{"compound": "orthorhombic Ti2HfO(1 0 0) surface", "space_group": "Cmmm", "system": "11.4 Å slab", "method": "HSE06", "remark": "doubtful: it includes the strain energy of another functional's geometry", "surface energy [J/m²]": 2.05}
{"compound": "orthorhombic VTiO4(0 1 0) surface", "space_group": "Imm2", "system": "7.5 Å slab", "method": "LDA+U", "remark": "doubtful: it includes the strain energy of another functional's geometry", "surface energy [J/m²]": 0.79}
{"compound": "orthorhombic AlZn2Cu(1 0 0) surface", "space_group": "Pmmn", "system": "4.3 Å slab", "method": "HISS", "remark": "doubtful: it includes the strain energy of another functional's geometry", "surface energy [J/m²]": 0.80}
{"compound": "SrSn2Te3", "space_group": "P-3m1", "system": "(11-20) surface, 11.3 Å film", "method": "HSE06", "surface energy [J/m²]": 0.40}
{"compound": "CdSnZnO3", "space_group": "P21/m", "system": "(010) surface, 6.6 Å film", "method": "SevenNet-l3i5 (machine-learned potential)", "surface energy [J/m²]": 0.42}
{"compound": "tetragonal SnMgNa2Se4(1 0 0) surface", "space_group": "I-4", "system": "6.9 Å slab", "method": "LDA", "remark": "doubtful: it includes the strain energy of another functional's geometry", "surface energy [J/m²]": 0.43}
{"compound": "cubic FeWV2(1 1 0) surface", "space_group": "Fm-3m", "system": "4.2 Å slab", "method": "HSE12", "remark": "doubtful: it includes the strain energy of another functional's geometry", "surface energy [J/m²]": 3.33}
{"compound": "tetragonal PdIrGe(1 0 0) surface", "space_group": "P4/nmm", "system": "3.8 Å slab", "method": "WC", "remark": "doubtful: it includes the strain energy of another functional's geometry", "surface energy [J/m²]": 1.68}
{"compound": "orthorhombic MgBa3Ge2(0 1 0) surface", "space_group": "Ibam", "system": "7.7 Å slab", "method": "PBEsol", "surface energy [J/m²]": 0.43}
{"compound": "orthorhombic Zn2Ir3Fe(0 1 0) surface", "space_group": "Cmmm", "system": "19.0 Å slab", "method": "HSE06", "remark": "doubtful: it includes the strain energy of another functional's geometry", "surface energy [J/m²]": 2.43}
{"compound": "hexagonal Al3Pd2Sc3Si(10-10) surface", "space_group": "P-62m", "system": "12.2 Å slab", "method": "PBEsol", "surface energy [J/m²]": 1.66}
{"compound": "tetragonal InAg2Mg2(1 0 0) surface", "space_group": "P4/mbm", "system": "11.3 Å slab", "method": "BLYP", "remark": "doubtful: it includes the strain energy of another functional's geometry", "surface energy [J/m²]": 0.44}
{"compound": "Ir3Ni", "space_group": "Pmmm", "system": "(110) surface, 4.4 Å film", "method": "r2SCAN", "surface energy [J/m²]": 2.40}
{"compound": "monoclinic Rb2Se5(0 1 0) surface", "space_group": "C2/m", "system": "8.5 Å slab", "method": "PBEsol", "surface energy [J/m²]": 0.23}
{"compound": "trigonal Ir2HfSc2(11-20) surface", "space_group": "P-3m1", "system": "4.5 Å slab", "method": "r2SCAN", "surface energy [J/m²]": 1.71}
{"compound": "hexagonal Zn6Pt3Ba2(10-10) surface", "space_group": "P-62m", "system": "20.3 Å slab", "method": "HISS", "remark": "doubtful: it includes the strain energy of another functional's geometry", "surface energy [J/m²]": 0.67}
{"compound": "cubic Te(1 1 0) surface", "space_group": "Pm-3m", "system": "11.1 Å slab", "method": "SevenNet-0 (machine-learned potential)", "surface energy [J/m²]": 0.07}
{"compound": "SrPdAl3", "space_group": "I4mm", "system": "(100) surface, 8.7 Å film", "method": "optB88-vdW", "remark": "doubtful: it includes the strain energy of another functional's geometry", "surface energy [J/m²]": 1.08}
{"compound": "CoPt2Cu4", "space_group": "Immm", "system": "(100) surface, 5.3 Å film", "method": "EAM (force field)", "surface energy [J/m²]": 2.42}
{"compound": "ScGeO", "space_group": "P4/nmm", "system": "(100) surface, 3.7 Å film", "method": "vdW-DF-C09", "remark": "doubtful: it includes the strain energy of another functional's geometry", "surface energy [J/m²]": 1.14}
{"compound": "orthorhombic Ti2ScN2(0 1 0) surface", "space_group": "Immm", "system": "6.2 Å slab", "method": "MACE-MPA-0 (machine-learned potential)", "surface energy [J/m²]": 1.76}
{"compound": "monoclinic NbFeSr2O6(0 1 0) surface", "space_group": "P2_1/c", "system": "11.1 Å slab", "method": "r2SCAN", "remark": "not the ground state", "surface energy [J/m²]": 1.21}
{"compound": "monoclinic TaYbO4(0 1 0) surface", "space_group": "P2/c", "system": "10.7 Å slab", "method": "OFR2", "remark": "doubtful: it includes the strain energy of another functional's geometry", "surface energy [J/m²]": 0.85}
{"compound": "BaInSb", "space_group": "Pnma", "system": "(100) surface, 8.2 Å film", "method": "LDA", "remark": "doubtful: it includes the strain energy of another functional's geometry", "surface energy [J/m²]": 0.74}